At the LAK on r2SCAN geometries level, an O atom (bonded to 3 In and 1 Ga; 3.56 Å from the defect) at interstitial H (charge +1; as a hydroxyl; nearest metals In at 2.8 Å, In at 2.8 Å, Ga at 2.8 Å, In at 2.9 Å and Ga at 2.9 Å) in low-density non-crystalline InGaZnO₄ (mass density 4.75 g/cm³) (remark: such values missed their lab check; a learned potential made the glass) shows a ¹⁷O quadrupole coupling C_Q (eQV_zz/h) of -0.60 MHz.